Computed values

chalcopyrite CuGaTe2; AMSET without the carriers' screening of phonons (r²SCAN's bands fitted to HSE06's, with spin-orbit coupling); mobility of holes at 600 K by AMSET 118 cm²/(V s); peak power factor with holes at 600 K by AMSET 29.9 μW/(cm K²); Seebeck coefficient with 10¹⁹ holes per cm³ at 600 K by AMSET 344 μV/K; peak figure of merit with holes at 600 K for an assumed lattice 0.97; mobility of holes at 600 K by AMSET along the second-best axis 116 cm²/(V s); rate at which polar phonons scatter holes in the pure crystal at 600 K 30.6 per ps
Au3TaTe4 (space group P-43m), temperature: 600, bands: hse06, carriers: holes, doping: 19; AMSET without the carriers' screening of phonons (r²SCAN's bands fitted to HSE06's, with spin-orbit coupling); mobility of holes at 600 K by AMSET 128 cm²/(V s); mobility of holes at 600 K by AMSET along the second-best axis 128 cm²/(V s); share of polar phonons in the pure crystal's scattering of holes at 600 K 92 %; rate at which polar phonons scatter holes in the pure crystal at 600 K 32.4 per ps; mobility with 10¹⁹ holes per cm³ at 600 K by AMSET 94 cm²/(V s); conductivity with 10¹⁹ holes per cm³ at 600 K by AMSET 150 S/cm
Tl2GeTe3 (space group P2_1/c), temperature: 600, bands: hse06, carriers: holes, doping: 19; AMSET without the carriers' screening of phonons (r²SCAN's bands fitted to HSE06's, with spin-orbit coupling); mobility of holes at 600 K by AMSET 29 cm²/(V s); mobility of holes at 600 K by AMSET along the second-best axis 23 cm²/(V s); share of polar phonons in the pure crystal's scattering of holes at 600 K 96 %; rate at which polar phonons scatter holes in the pure crystal at 600 K 126.4 per ps; mobility with 10¹⁹ holes per cm³ at 600 K by AMSET 28 cm²/(V s); conductivity with 10¹⁹ holes per cm³ at 600 K by AMSET 44 S/cm
HgCd2ZnSb4 (space group P21), temperature: 600, bands: hse06, carriers: holes, doping: 19; AMSET without the carriers' screening of phonons (r²SCAN's bands fitted to HSE06's, with spin-orbit coupling); mobility of holes at 600 K by AMSET 155 cm²/(V s); mobility of holes at 600 K by AMSET along the second-best axis 126 cm²/(V s); share of polar phonons in the pure crystal's scattering of holes at 600 K 95 %; rate at which polar phonons scatter holes in the pure crystal at 600 K 39.6 per ps; mobility with 10¹⁹ holes per cm³ at 600 K by AMSET 139 cm²/(V s); conductivity with 10¹⁹ holes per cm³ at 600 K by AMSET 231 S/cm
MgTe2 (space group Pbca), temperature: 600, bands: hse06, carriers: holes, doping: 19; AMSET without the carriers' screening of phonons (r²SCAN's bands fitted to HSE06's, with spin-orbit coupling); mobility of holes at 600 K by AMSET 17 cm²/(V s); mobility of holes at 600 K by AMSET along the second-best axis 17 cm²/(V s); share of polar phonons in the pure crystal's scattering of holes at 600 K 94 %; rate at which polar phonons scatter holes in the pure crystal at 600 K 127.8 per ps; mobility with 10¹⁹ holes per cm³ at 600 K by AMSET 14 cm²/(V s); conductivity with 10¹⁹ holes per cm³ at 600 K by AMSET 22 S/cm
YRhTe (space group F-43m), temperature: 600, carriers: holes, doping: 19; AMSET, without screening, in r²SCAN with spin-orbit coupling; mobility of holes at 600 K by AMSET 172 cm²/(V s); Seebeck coefficient with 10¹⁹ holes per cm³ at 600 K by AMSET 303 μV/K; peak power factor with holes at 600 K by AMSET 30.6 μW/(cm K²)
YBiTe3 (space group R-3m), temperature: 600, bands: hse06, carriers: holes, doping: 19; AMSET without the carriers' screening of phonons (r²SCAN's bands fitted to HSE06's, with spin-orbit coupling); mobility of holes at 600 K by AMSET 3 cm²/(V s); mobility of holes at 600 K by AMSET along the second-best axis 4 cm²/(V s); share of polar phonons in the pure crystal's scattering of holes at 600 K 95 %; rate at which polar phonons scatter holes in the pure crystal at 600 K 275.3 per ps; mobility with 10¹⁹ holes per cm³ at 600 K by AMSET 3 cm²/(V s); conductivity with 10¹⁹ holes per cm³ at 600 K by AMSET 8 S/cm
Cu3Au3Nb2Se8 (space group R3m), temperature: 600, bands: hse06, carriers: holes, doping: 19; AMSET without the carriers' screening of phonons (r²SCAN's bands fitted to HSE06's, with spin-orbit coupling); mobility of holes at 600 K by AMSET 44 cm²/(V s); mobility of holes at 600 K by AMSET along the second-best axis 47 cm²/(V s); share of polar phonons in the pure crystal's scattering of holes at 600 K 88 %; rate at which polar phonons scatter holes in the pure crystal at 600 K 41.4 per ps; mobility with 10¹⁹ holes per cm³ at 600 K by AMSET 27 cm²/(V s); conductivity with 10¹⁹ holes per cm³ at 600 K by AMSET 43 S/cm
RaBaCe2As4 (space group Imma), temperature: 600, bands: hse06, carriers: holes, doping: 19; AMSET without the carriers' screening of phonons (r²SCAN's bands fitted to HSE06's, with spin-orbit coupling); mobility of holes at 600 K by AMSET 7 cm²/(V s); mobility of holes at 600 K by AMSET along the second-best axis 7 cm²/(V s); share of polar phonons in the pure crystal's scattering of holes at 600 K 95 %; rate at which polar phonons scatter holes in the pure crystal at 600 K 183.2 per ps; mobility with 10¹⁹ holes per cm³ at 600 K by AMSET 7 cm²/(V s); conductivity with 10¹⁹ holes per cm³ at 600 K by AMSET 11 S/cm
CuHgCdInTe4 (space group I-4), temperature: 600, bands: hse06, carriers: holes, doping: 19; AMSET without the carriers' screening of phonons (r²SCAN's bands fitted to HSE06's, with spin-orbit coupling); mobility of holes at 600 K by AMSET 39 cm²/(V s); mobility of holes at 600 K by AMSET along the second-best axis 37 cm²/(V s); share of polar phonons in the pure crystal's scattering of holes at 600 K 94 %; rate at which polar phonons scatter holes in the pure crystal at 600 K 83.7 per ps; mobility with 10¹⁹ holes per cm³ at 600 K by AMSET 34 cm²/(V s); conductivity with 10¹⁹ holes per cm³ at 600 K by AMSET 55 S/cm
Cu3HgZn2GaSiTe8 (space group P222); AMSET without the carriers' screening of phonons (r²SCAN's bands fitted to HSE06's, with spin-orbit coupling); mobility of holes at 600 K by AMSET 52 cm²/(V s); peak power factor with holes at 600 K by AMSET 15.2 μW/(cm K²); Seebeck coefficient with 10¹⁹ holes per cm³ at 600 K by AMSET 352 μV/K; peak figure of merit with holes at 600 K for an assumed lattice 0.65; mobility of holes at 600 K by AMSET along the second-best axis 52 cm²/(V s); rate at which polar phonons scatter holes in the pure crystal at 600 K 62.9 per ps
SbSiTe3 (space group R-3), temperature: 600, bands: hse06, carriers: holes, doping: 19; AMSET without the carriers' screening of phonons (r²SCAN's bands fitted to HSE06's, with spin-orbit coupling); mobility of holes at 600 K by AMSET 17 cm²/(V s); mobility of holes at 600 K by AMSET along the second-best axis 17 cm²/(V s); share of polar phonons in the pure crystal's scattering of holes at 600 K 88 %; rate at which polar phonons scatter holes in the pure crystal at 600 K 133.4 per ps; mobility with 10¹⁹ holes per cm³ at 600 K by AMSET 16 cm²/(V s); conductivity with 10¹⁹ holes per cm³ at 600 K by AMSET 25 S/cm